compound & symmetry & system & functional & remark & result \\
\hline
Ir substituting for one Al atom in the top layer of Al/Ru-terminated RuAl(110) & - & - & BEEF-vdW on rescaled rev-vdW-DF2 geometries & the same calculation in rev-vdW-DF2 missed its lab check on pure metals & formation energy of substitutional Ir on the Al site (referenced to the elemental solids) 1.82 eV; seg. energy (ref. like site at depth 4.2 Å, negative favors this site) -0.28 eV \\
wurtzite Al0.67Sc0.33N(0001) capacitor with short-circuited W(110) electrodes & - & 8 cation planes thick, ordered alloy with zigzag chains of the rarer cation, bcc W strained to fit the film, abrupt single-domain model, with 2/3 N added for each outermost cation at its top interface, polarized toward the top interface, at the interface that the polarization points toward & r²SCAN+rVV10 & not checked against measurements & 2D density of Al(film)···W(electrode) close contacts 6.0 per nm²; minimum d(Al–W) across the interface (film Al, electrode W) 3.16 Å; mean contact distance between the film's aluminum and the electrode's tungsten atoms 3.23 Å \\
N2H4* → NH2NH* + H* on Ir(111) precovered with 1.9 hfac nm⁻² & - & 1.61 nm² cell, hfac: hexafluoroacetylacetonate & rev-vdW-DF2 & the barrier may be too high, as the path starts above the reactants' lowest state & TS N···H distance (bond cleavage) 1.56 Å; TS imaginary mode frequency with a frozen slab (absolute value) 887 cm⁻¹; transition-state net Bader charge of the adsorbate 0.13 e; zero-point vibrational energy correction to the forward reaction barrier -0.23 eV \\
wurtzite gallium mononitride & - & Al_Ga–Mn_Ga center, charge +1, spin 3/2, about C1 symmetry, nucleus: Al with 4 N at 1.88 to 1.90 Å, part of the defect, 3.21 Å from the atom with the most spin & DD-PBE0 on HSE06 geometries & - & Voronoi atomic spin population ρ 0.013 electrons \\
wurtzite AlN & P63mc & Zr on Al's site next to a vacancy of Al, charge +1, spin 3/2, about Cs symmetry, nucleus: Al with 4 N at 1.87 to 1.88 Å, 1.87 Å from the atom with the most spin, mean of 2 alike & hybrid DFT (HSE06) & the ground state is unsure; the isotropic part lacks core polarization & ²⁷Al isotropic hyperfine coupling constant -9.62 MHz; ²⁷Al dipolar hyperfine coupling b (A∥ = a_iso + 2b) 0.39 MHz \\
amorphous SiO2 bearing F, in a rearranged configuration & - & one impact of a neutral 50 eV Ar atom, perpendicular incidence, impact site 0.1 Å from the centre of the largest hollow among the top atoms, path missing F (0.5 Å below the top) by 1.84 Å and O (1.2 Å below the top) by 1.56 Å, slab temperature 0 K & r²SCAN molecular dynamics & the total energy wasn't well conserved; one trajectory, not a mean; a learned potential made the glass & end-of-run kinetic energy of the non-escaping atoms at t = 553 fs 9.19 eV; ΔE_pot at end of run (553 fs) 13.04 eV; dissipated energy E_diss from damping that mimics the surrounding solid (end of run, 553 fs) 29.40 eV \\
zirconium(IV) silicate (ZrSiO4) & I41/amd & Al_Si–Y_Zr center, charge -1, spin 1/2, about Cs symmetry, nucleus: Si with 4 O at 1.62 to 1.63 Å, 3.41 Å from the atom with the most spin & hybrid DFT (HSE06) & the isotropic part lacks core polarization & Si-29 contact hyperfine constant 0.74 MHz; ²⁹Si anisotropic hyperfine parameter b (with A∥ = a + 2b) -0.31 MHz \\
fluorine incorporated in place of oxygen in an amorphous In-Ga-O network (In-to-Ga ratio of 1 to 2) & - & O position, pre-defect bond distances (Å): 1.85 (Ga), 2.12 (In), 2.19 (In), 2.21 (Ga) & hybrid DFT (HSE06) & a learned potential made the glass; not checked against measurements; one site in one model & Fermi level, counted upwards from the conduction band minimum, at which the ion takes two electrons and parts into a neutral O vacancy and a distant ion (charge +1) 0.30 eV \\
N3Ta4 & I4/mmm & C_i migration, kick-out of N by C, fastest direction within the (001) plane, 1 bar each of CH4 and H2, dilute limit, no compound formation & PBEsol + harmonic transition-state theory on rescaled r²SCAN geometries and vibrations & not checked against measurements; a lower path may have been missed; beyond the dilute limit, so only a formal value & log10 P (permeability in atoms/m/s, T = 100 °C) -37.2; log10 P (permeability in atoms/m/s, T = 400 °C) -8.1; log10 P (permeability in atoms/m/s, T = 800 °C) 5.6 \\
(001) silicon with HfO2 over an interlayer of SiO2 & - & O vacancy (charge 0; 2.7 Å into the amorphous HfO2 from the SiO2/HfO2 interface nearest the channel's upper face; nearest its centre are Hf at 2.0 Å, Hf at 2.1 Å and Hf at 2.2 Å) in a stack & PBEsol on HSE06 geometries & atoms' shifts narrowly missed their lab check; one small model of the interface & initial-state Hf 4f binding energy shift due to the defect, for a single atom 3.5 Å from the defect centre -0.01 eV; average initial-state O 1s BE shift due to the defect for 2 atoms 3.6 Å from its center 0.00 eV \\
aqueous conversion of [Ru(C2H7NO)(OH)(H2O)4]⁺ (octahedral, singlet, ligand bound by 1 amine N, protonated at alcohol O) to [Ru(C2H7NO)(OH)(H2O)3]⁺ (octahedral, singlet, ligand bound by 1 alcohol OH and 1 amine N, protonated at coordinated alcohol O) & - & balanced by liquid water; ligand, in any protonation state: ethanolamine & ωB97M-V/SMD//B3LYP-D4 with no outer waters & not checked against measurements & standard free energy change ΔG° at 25 °C -6.1 kJ mol⁻¹ \\
decomposition of adsorbed Al(CH3CH(CH2)CH3)F2 to adsorbed AlF2 and CH3CH(CH2)CH3 on aluminum-terminated Ni2Al3(10-11) & - & - & harmonic transition-state theory on RPBE//rev-vdW-DF2 & - & log10 of the forward rate constant in s⁻¹ at 200 °C 4.6; log10 of the forward rate constant in s⁻¹ at 300 °C 6.0; log10 of the forward rate constant in s⁻¹ at 400 °C 7.0; base-10 logarithm of the per-site reverse rate constant in s⁻¹ at 300 °C and unit coverages 7.9; log10 of the reactive sticking coefficient at 300 °C 0.0 \\
ordered Hf0.5Zr0.5O2 & Pc & C_O–C_O center, polar orthorhombic phase with Hf and Zr ordered in alternate (001) planes, defect charge -1, S = 1/2, on the O site having 2 Hf + 2 Zr neighbours at a mean 2.19 Å and the O site having 2 Hf + 2 Zr neighbours at a mean 2.19 Å, roughly C1 symmetry & r²SCAN on HSE06 geometries & this charge is never the stable one & total net spin on carbon atoms 0.60 electrons; total net spin on hafnium atoms 0.25 electrons; total net spin on oxygen atoms 0.14 electrons; total net spin on zirconium atoms 0.02 electrons \\
o-phase Hf0.5Zr0.5O2(100) on an amorphous SiO2 layer & - & O atom (bonded to 1 Si at 1.63 Å, 1 Zr at 2.15 Å and 1 Hf at 2.24 Å; 2.8 Å from the defect's centre; at the interface) at an O vacancy (charge -2; 0.4 Å into the orthorhombic Hf0.5Zr0.5O2 from the interface) in a stack & PBEsol ΔSCF on HSE06 geometries & atoms' shifts narrowly missed their lab check; one small model of the interface; the alloy is an ordered stand-in & O 1s CLS referenced to the mean line inside the orthorhombic Hf0.5Zr0.5O2 without the defect -0.06 eV; initial-state ΔEB of O 1s relative to the mean line in orthorhombic Hf0.5Zr0.5O2 without the defect -0.57 eV; final-state relaxation contribution to the O 1s binding energy shift relative to the average for atoms inside pristine orthorhombic Hf0.5Zr0.5O2 0.51 eV \\
splitting of surface-bound MoO2Cl2 into adsorbed MoO2Cl and one chlorine adatom on the silicon-terminated (110) face of Mo3Si precovered with 17.7 molybdenum atoms per square nanometer & - & slab area 1.35 × 10⁻¹⁴ cm² per cell & optB88-vdW//rev-vdW-DF2 & the same calculation in rev-vdW-DF2 missed its lab check on clean surfaces' barriers; the clean surface's value is doubtful & transition-state energy relative to that on the clean surface, both referenced to the gas phase -4.64 eV \\
4H-carborundum & - & Tc_Si center, 4H polytype, charge +1, spin 1, on the quasi-cubic site of Si, about C3v symmetry, nucleus: C with 4 Si at 1.88 to 1.89 Å, 4.81 Å from the atom with the most spin, mean of 3 alike & hybrid DFT (HSE06) & - & ¹³C isotropic hyperfine parameter a_iso 1.10 MHz; axial component b of the carbon-13 hyperfine tensor (A∥ = a + 2b) 0.36 MHz; Voronoi atomic spin population ρ 0.004 electrons; local p-channel spin population (PAW-sphere projection) 0.002 electrons \\